formula & symmetry & system & expt. & functional & remark & result \\
\hline
wurtzite cadmium selenide & No. 186 & -1.2% isotropic strain within the (0001) plane & unstrained CdSe (P63mc): electron mass = 0.13 m_e (at Γ) & DFT-r2SCAN & - & CBM effective mass 0.10 m_e \\
BiCdSbSn & No. 160 & -0.75% isotropic strain within the (0001) plane & - & DFT-PBEsol & - & density of states within about 0.2 eV of the Fermi energy 0.183 states/eV per atom; strain energy per atom 1.186 meV atom⁻¹; mean in-plane stress σ_∥ (positive = tensile) -0.638 GPa \\
Ti-Ag-In compound Ti₂AgIn & No. 99 & -1% uniaxial strain parallel to [100] & - & DFT (LDA) & - & theoretical band-gap energy 0.00 eV \\
Sc-Ta-Fe-Pt compound ScTaFe₃Pt₃ & No. 115 & +2% isotropic strain within the (001) plane & - & rSCAN & - & density of states within about 0.2 eV of the Fermi energy 0.418 states/eV per atom; electron spin polarization in an energy window around E_F -79.81 %; maximum site-projected spin moment 2.537 Bohr magnetons \\
indium gallium arsenide (InGaAs₂) & No. 166 & - & - & RPBE & doubtful & mean Fermi speed 7.611 10⁵ m/s \\
ZrPt2Se6 & P-3m1 & -1% uniaxial strain along [1-100] & - & GFN1-xTB (tight binding) & doubtful: it relaxed to a cell whose proportions differ from the given one's by over 8% & V/N 20.2 Å³ per atom \\
AlB₃P₄ & No. 215 & +0.5% uniaxial strain parallel to [111] & - & GW (G0W0 from PBEsol) & - & theoretical band-gap energy 1.50 eV \\
tungsten zirconium titanium nitride (W₂ZrTiN₄) & No. 25 & - & - & DFT-r2SCAN & doubtful: it includes the strain energy of another functional's geometry & formation energy from the elements -0.93 eV/atom \\